Simulation summary

When the reaction BH* → B* + H* on Mo(110) is calculated with rev-vdW-DF2 (remark: this method missed its lab check), the barrier height from the adsorbed reactant to the transition state is 0.42 eV. We ran ωB97M-V//ωB97X-D3(BJ) on gaseous ZnCl(OiPr) (name: chloro(isopropoxo)zinc) (remark: not checked against measurements) and found that its vertical ionization energy is 9.80 eV, its adiabatic EA is 0.77 eV and its vertical electron detachment energy of the anion is 2.16 eV. We ran r²SCAN-D4//ωB97X-D3(BJ) on the gas-phase dissociative electron attachment e⁻ + SnMe2(iPr) → SnMe(iPr) + CH3⁻ (remark: not checked against measurements) and found that its thermodynamic threshold (T = 0 K) is 1.81 eV. We ran CCSD(T)//PBE0-D3(BJ) on the gas-phase reaction WOBr3 → WBr3 + O (remark: not checked against measurements) and found that its molar reaction enthalpy at 298 K is 680.0 kJ mol⁻¹. We ran DFT-HSE06 on an interstitial H atom in zinc-blende GaP (lowest formation energy configuration for each q) (remark: not checked against measurements) and found that its relaxation volume for q = +1, EF at the VBM is 11.8 Å3, its relaxation volume at charge +1, Fermi level at the bottom of the conduction band is 8.6 Å3, its slope of defect formation energy vs. (001) biaxial tensile strain, charge state +1, Fermi level at VBM is -74 meV/%, its strain sensitivity of the defect formation energy under [110] uniaxial tensile stress, signed minimum over orientations (q = +1, Fermi level at VBM) is -53 meV/% and its formation energy change per unit tensile strain under [110] uniaxial stress, highest value over orientations, q = +1, EF at the valence band maximum is -19 meV/%. When ZrCu [P21/m] (r2SCAN-optimized geometry with lattice parameters a < b < c) is calculated with DFT-HSE06 (remark: the lattice has imaginary phonons at 295 K in one or more functionals), the ratio λ/⟨σ⟩ of mean free path to direction-averaged conductivity (constant λ) is 16.7 ×10⁻¹⁶ Ω m². We ran r²SCAN+rVV10//rev-vdW-DF2 on the dissociation step *RuO(C2H4)F3 → *RuOF3 + *C2H4 on the (0001) facet of Ru (remark: this method puts whole depositions too far uphill) and found that its energy of reaction with all species adsorbed separately is -0.52 eV. When the gas-phase reaction SiH2(C2H4) → SiH2 + C2H4 is calculated with PBE0-D3(BJ), the interatomic distance from silicon to the carbon atom of the leaving ligand in the reactant is 1.847 angstrom, the Σ(Wiberg-Mayer bond orders) to the leaving ligand is 1.86, the Σq_Bader over the atoms of the leaving ligand, reactant state is -1.23 e and the ΔE_elec for dissociation into unrelaxed fragments is 422 kJ mol⁻¹. When the etch step I2(g) → I (on its neighbour I) + I (on the site's own Ge), with the surface's Ge-I parted, which frees I2 (the first reaction of I2 near the Ge-Si back bond of (*Si)GeI3) on Si(111), with one H on each top Si atom (1.15 nm² cell) is calculated with r²SCAN+rVV10 (remark: not checked against measurements), the reactant adsorption energy before reaction (negative means binding) is -0.57 eV and the energy of the product relative to the separated reactants is -0.55 eV. We ran r²SCAN on r²SCAN+rVV10 geometries on an F atom (bonded to W, and to Mg of the surface; one of 4 alike) of intact adsorbed WF6 on clean MgO(100) surface (surface coverage 0.71 nm⁻²) (remark: a bond of the surface opens; less sure, as electrons probably drifted into a level that the hole pulls down) and found that its Bader charge of F with the core hole (hole charge included) is 0.00 e and its extra electrons in the adsorbate's Bader volumes with the core hole relative to the ground state (overestimate of charge transfer) is 0.23. When polar orthorhombic (Pca21) HfO2 with Er on 12.5% of the cation sites and compensating vacancies on 3.12% of the O sites (stress-free, one quasi-random Hf28Er4O62 cell) is calculated with r²SCAN+rVV10, the effective coordination number around Er is 6.8, the mean bond length of erbium atoms is 2.277 angstrom, the effective coordination number around Hf is 6.5, the mean bond length of hafnium atoms is 2.124 angstrom, the effective coordination number around O is 3.4 and the mean bond length of oxygen atoms is 2.136 angstrom. When wurtzite-structure BeO with 25% of its cation sites occupied by Mg (fully relaxed, single Be36Mg12O48 SQS) is calculated with DFT-r2SCAN (remark: not checked against measurements), the a-axis lattice constant is 2.849 angstrom and the lattice parameter c is 4.512 angstrom. When missing O atom with H added, near the boundary of amorphous HfO2 on amorphous InGa3Zn2O8 (1.4 Å from interface 1 on the amorphous InGa3Zn2O8 side) is calculated with DFT-r2SCAN (remark: one site in one model; includes a wider rearrangement of the stack; the passivant doesn't stay bonded at the defect; not checked against measurements), the energy gain on capture of a free H atom (positive if bound) without change of the charge state +1 is 3.20 eV. When the Al self-interstitial in Cu2Al3 [P-3m1] is calculated with RPBE + transition-state theory with r²SCAN vibrations (remark: the same calculation in r2SCAN missed its lab check on diffusion in compounds), the log10 of the defect diffusivity in the basal plane in cm²/s at 300 °C is -5.3. We ran PBE0-D3(BJ)/SMD//B3LYP-D4 on the aqueous cleavage of the Si-Si bond of SiH2(OH)-Si(SiH3)(GeH3)2 (a cluster model of SiGe) by F⁻ (3 further explicit waters, etchant at 1 mol/L, associative path) (remark: this method missed its lab check; the change with temperature is unreliable) and found that its log10 of the per-bond transition state theory rate in s⁻¹ at 80 °C in 1 M etchant is 3.2. We ran r²SCAN+rVV10 on an unsupported 8-cation-layer (110) slab cleaved from ferroelectric o-HfO2 (Pca21) (polar along c, each face carrying 4 H2O per 36 Å² surface cell) (remark: not checked against measurements) and found that its energy with respect to the bulk monoclinic (P21/c) phase and isolated H2O at 0 K is -149.4 meV per cation and its polymorph energy of the bulk from which the slab was cut, measured from the monoclinic (P21/c) bulk is 44.8 meV per cation. We ran r²SCAN-D4//PBE0-D3(BJ) on the gas-phase reaction GeMe3(OMe) → GeMe3 + OMe (remark: not checked against measurements) and found that its bond dissociation enthalpy, ΔH_298 is 363.9 kJ mol⁻¹. We ran LAK + Boltzmann transport on bcc tungsten with its (110) face coated by a thin layer of melt-quenched Al2O3 (overlayer of 48 atoms/nm², configurational average (n = 2), 114 Å² surface supercell) (remark: the same calculation in r2SCAN missed its lab check; a learned potential made the layer) and found that its non-specularity 1 − p of electron scattering (0 if specular) is 0.492, its direction-averaged (ρ − ρ_bulk)·d per surface of a thick film is 8.03 μΩ cm nm, its excess resistivity × film thickness per surface, thick-film limit, for current flow along [001] is 10.07 μΩ cm nm and its excess resistivity × film thickness per surface, thick-film limit, for current flow along [1-10] is 5.99 μΩ cm nm. We ran HSE06 on r²SCAN geometries on an O atom (bonded to 2 In, 1 Ga and 1 Zn; to 2 In and 1 Ga without the defect; 4.00 Å from the defect) at interstitial H (charge +1; as a hydroxyl; nearest metals Zn at 2.6 Å, Zn at 2.6 Å, Zn at 2.7 Å, In at 2.9 Å and Ga at 3.1 Å) in amorphous InGaZnO4 (cooled at 270 K/ps) (remark: such values missed their lab check; a learned potential made the glass) and found that its nuclear quadrupole coupling constant C_Q of ¹⁷O is 3.15 MHz. We ran DFT-r2SCAN on Zr diffusing interstitially in α-quartz SiO2 (path: the lowest for long-range travel along one line, charge +2) (remark: the supercell may bias an open shell's anisotropy; not checked against measurements) and found that its minimum eigenvalue of ΔPij = Pij(saddle) − ⟨Pij(ground state)⟩, averaged over orientations, P being the elastic dipole tensor (positive for expansion) is -2.3 eV, its intermediate principal component of the activation elastic dipole, saddle point minus orientation-averaged ground state (positive if it expands the crystal) is 1.3 eV and its largest eigenvalue of ΔPij = Pij(saddle) − ⟨Pij(ground state)⟩ averaged over orientations (positive for lattice expansion) is 5.4 eV. When vacancy-assisted diffusion of substitutional Zr on Pt sites in Pt [Fm-3m] (path: the lowest for long-range travel) is calculated with RPBE (remark: a rival form or path lies close; the same calculation in PBEsol missed its lab check), the minimum eigenvalue of ΔPij = Pij(saddle) − ⟨Pij(ground state)⟩, averaged over orientations, P being the elastic dipole tensor (positive for expansion) is -0.8 eV, the intermediate principal component of the activation elastic dipole, saddle point minus orientation-averaged ground state (positive if it expands the crystal) is 1.8 eV and the largest eigenvalue of ΔPij = Pij(saddle) − ⟨Pij(ground state)⟩ averaged over orientations (positive for lattice expansion) is 8.6 eV. We ran r²SCAN+rVV10 on single Ag atom on Se-deficient freestanding monolayer 1H-MoSe2, one Se atom removed from the top surface (adsorption from the upper side, relaxed) (remark: this method missed its lab check) and found that its z coordinate relative to the sheet's mid-plane is 2.05 angstrom. When an O atom (neighbours Ga at 1.85 Å (which has 4 O), Ga at 1.87 Å (4 O), Ga at 1.98 Å (3 O); 2.47 Å from the defect) at an O vacancy (charge +1; the missing O was bonded to 3 Ga; nearest metals Ga at 1.6 Å, Ga at 2.8 Å, Ga at 2.9 Å, Ga at 3.2 Å and Ga at 3.3 Å) in Ga2O3 in the amorphous state is calculated with DFT-r2SCAN (remark: not checked against measurements; a learned potential made the glass; this form is never the stable one in HSE06), the ¹⁷O isotropic hfcc is -139 MHz, the principal ¹⁷O hyperfine coupling constant of smallest magnitude is -127 MHz, the ¹⁷O hyperfine principal value (intermediate in magnitude) is -127 MHz and the principal ¹⁷O hyperfine coupling constant of largest magnitude is -163 MHz. We ran rev-vdW-DF2 on an adlayer of Cp on Si-terminated tetragonal MoSi2(112) (slab area 1.24 × 10⁻¹⁴ cm² per cell) (remark: not checked against measurements) and found that its average formation energy per adsorbate at a coverage of 0.8 nm⁻², relative to gas-phase CH4 and H2 is 4.96 eV, its average formation energy per adsorbate at a coverage of 1.6 nm⁻², relative to gas-phase CH4 and H2 is 5.06 eV, its average formation energy per adsorbate at a coverage of 2.4 nm⁻², relative to gas-phase CH4 and H2 is 5.11 eV, its average formation energy per adsorbate at a coverage of 3.2 nm⁻², relative to gas-phase CH4 and H2 is 5.11 eV, its average formation energy per adsorbate at a coverage of 4.0 nm⁻², relative to gas-phase CH4 and H2 is 5.24 eV and its average formation energy per adsorbate at a coverage of 4.8 nm⁻², relative to gas-phase CH4 and H2 is 5.49 eV. We ran r²SCAN+rVV10 with HSE06 band edges on interstitial Li in trigonal Te [P3121] (in the growth that favours it most, with chemical potentials relative to the elements of -1.77 eV for Li) (remark: an unsure finite-size correction; a lower state may be missing; not checked against measurements) and found that its formation energy (charge +1, Fermi level at VBM) is 0.42 eV, its formation energy (charge -1, Fermi level at VBM) is 2.13 eV and its formation energy (EF = Eg/2) is 0.72 eV. We ran LC-ωPBE-D3(BJ)/SMD//B3LYP-D4 on the aqueous-phase oxidation of Si(GeH3)F2-GeH3 (a cluster representing SiGe) at the Si-Ge bond by the HO2⁻ ion (3 extra explicit H2O, [etchant] = 1 M, multistep oxidation pathway) (remark: this method missed its lab check; the change with temperature is unreliable; another path, with a much lower barrier, may be taken instead; ωB97M-V's barriers for Ge and SiGe are far above those from measured etch rates) and found that its log10 of the per-bond transition state theory rate in s⁻¹ at 80 °C in 1 M etchant is 6.4. We ran ωB97X-D3(BJ) on the transition state of the gas-phase reaction RuCp2 + Si(OH)3(Si(OH)3) → Ru(Si(OH)3)Cp + Si(OH)3(cyclo[CHCHCHCHCH]) (singlet path, step 1 of 2; second reactant: a molecular model of an oxygen vacancy, which is an Si-Si bond; surface modeled: silica) and found that its Ru-C bond length (bond that breaks during the reaction) is 2.16 angstrom, its Mayer bond order of the Ru–C bond broken in the reaction is 1.80, its length of the silicon–silicon bond that breaks during the reaction is 2.48 angstrom, its MBO of the breaking Si–Si bond is 0.64, its ruthenium–silicon distance for the bond that the reaction forms is 2.78 angstrom and its ruthenium-silicon bond order from Mayer analysis for the bond that the reaction forms is 0.37. We ran PBEsol ΔSCF on r²SCAN+rVV10 geometries on a surface Ru atom (bonded to H, 6 Al and 4 Ru; 0.1 Å above the adsorbate-free surface's top heavy atom) beside reacted EtSH (split into C2H5S (on Ru) and H (on Ru)) on clean RuAl(110) surface (surface coverage 1.00 nm⁻²) (remark: its lab check passed, but had no case like this; its calibration, in a metal, may not carry over; other products may be lower) and found that its Ru 3d5/2 core-level binding energy relative to EF (calibrated against one experimental peak) is 278.63 eV. When CaZn2 [Imma] (r2SCAN-optimized geometry with lattice parameters a < b < c) is calculated with LAK, the G/A (ballistic) across (111) is 0.505 ×10¹⁵ S/m². When Mo((CH3)3CN)2(HN(CH3)2)(N(CH3)2)N adsorbed on Mo/N-terminated β-Mo2N(001) is calculated with rev-vdW-DF2, the shortest bond between an Mo atom of the adsorbate and an Mo atom of the surface is 2.75 angstrom, the shortest adsorbate-to-substrate H–Mo bond distance is 2.12 angstrom, the shortest adsorbate-to-substrate N–Mo bond distance is 1.75 angstrom, the d_C–C of the adsorbed species is 1.54 angstrom, the longest Mo-N bond length in the adsorbate is 2.52 angstrom and the longest C-N bond length in the adsorbate is 1.48 angstrom. We ran r²SCAN+rVV10 on GaN (wurtzite) ((0001)-oriented film, -2% biaxial strain) and found that its effective coordination number around Ga is 4.0, its mean bond length of gallium atoms is 1.924 angstrom, its effective coordination number around N is 4.0 and its mean bond length of nitrogen atoms is 1.924 angstrom. We ran r²SCAN-D4//ωB97X-D3(BJ) on the reaction VOF3(g) + e⁻ → VF3⁻(g) + O(g) (remark: not checked against measurements) and found that its thermodynamic threshold (T = 0 K) is 4.76 eV.